Calculated properties

formula; symmetry; case; functional; result; measured
tetragonal ZrO2 (100) surface; -; t_film = 3.6 Å; HSE06@PBE; theoretical smallest valence-to-conduction band gap at the same k-point 5.522 eV; ZrO2 (tetragonal, P42/nmc): smallest direct gap 5.87 eV (film, nanostructure, 5 nm layers in Al2O3 nanolaminate, Al2O3 absorption subtracted, optical transmission and reflection)
ordered Al0.5In0.25Ga0.25Te0.375Se0.625; Pm; -; PBE+D3(BJ); enthalpy of formation -0.46 eV per atom; -
1T-HfS2; P-3m1; ultrathin sheet, 1 layer thick; PBE+D3(BJ); theoretical energy band gap 1.21 eV; bulk HfS2 (P-3m1): band gap 1.9 eV
B2 CoAl; Pm-3m; neutral O interstitial, 32-atom cell; PBE; "near-Fermi-level density of states (DOS, window half-width ≈ 0.4 eV) 0.465 states/eV per atom; net μ_spin per cell 0.003 Bohr magnetons; maximum local spin moment 0.001 Bohr magnetons"; -